With DFT (PBE), we obtain for ordered ZnS0.75Te0.25 (Cm, monoclinic) (pressurized to 6 GPa) an a of 14.37 Å, a b of 3.877 Å, a c-axis length of 6.672 Å, a theoretical density of 4.893 g/cm3, a mean distance to the closest neighbouring atom of 2.339 Å and a shortest center-to-vertex distance in the S coordination polyhedron of 2.291 Å.

Calculations on Pd5AuSn2 (Amm2, orthorhombic) (pressurized to 4 GPa) with DFT (PBEsol) yield an a of 4.597 Å, a b of 5.680 Å, a c-axis length of 9.633 Å, a theoretical density of 12.76 g/cm3, a mean distance to the closest neighbouring atom of 2.765 Å and a shortest center-to-vertex distance in the Au coordination polyhedron of 2.758 Å.

With DFT (PBEsol), we obtain for Ge5Si7 (P3m1, trigonal) an a of 3.899 Å, a c-axis length of 19.31 Å, a theoretical density of 3.656 g/cm3 and a mean distance to the closest neighbouring atom of 2.381 Å.

Calculations on HfZrNb2Si4 (Pmmm) (at 9 GPa) with DFT (PBEsol) yield an a of 3.646 Å, a b of 4.510 Å, a c-axis length of 7.502 Å, a theoretical density of 7.643 g/cm3, a mean distance to the closest neighbouring atom of 2.595 Å and a shortest center-to-vertex distance in the Si coordination polyhedron of 2.573 Å.

Calculations on Sr2TiSnO6 (I4/m, tetragonal) (+0.5% equibiaxial strain in (001)) with DFT (PBEsol) yield an a of 5.613 Å, a c-axis length of 8.002 Å, a theoretical density of 5.768 g/cm3, a mean distance to the closest neighbouring atom of 2.095 Å, a shortest center-to-vertex distance in the O coordination polyhedron of 1.950 Å and a longest O–X distance (X = first-shell neighbor) of 2.060 Å.

With r2SCAN+rVV10, we obtain for WV3SeTe7 (Pm, monoclinic) (-0.5% equibiaxial strain in (001)) an a of 6.314 Å, a b of 3.434 Å, a c-axis length of 13.31 Å, a theoretical density of 7.533 g/cm3, a mean distance to the closest neighbouring atom of 2.654 Å and a shortest center-to-vertex distance in the Te coordination polyhedron of 2.626 Å.

Calculations on CaZrPd4Bi2 (R-3m, rhombohedral) (+1.5% equibiaxial strain in (0001)) with DFT (PBEsol) yield an a of 4.840 Å, a c-axis length of 23.64 Å, a theoretical density of 10.13 g/cm3, a mean distance to the closest neighbouring atom of 2.767 Å, a shortest center-to-vertex distance in the Bi coordination polyhedron of 2.782 Å and a longest Bi–X distance (X = first-shell neighbor) of 3.474 Å.

With DFT (PBE), we obtain for Ta3W2C5 (Immm) (-0.5% biaxial strain in the (001) plane) an a of 3.111 Å, a b of 4.411 Å, a c-axis length of 15.79 Å, a theoretical density of 14.87 g/cm3, a mean distance to the closest neighbouring atom of 2.203 Å and a shortest center-to-vertex distance in the W coordination polyhedron of 2.198 Å.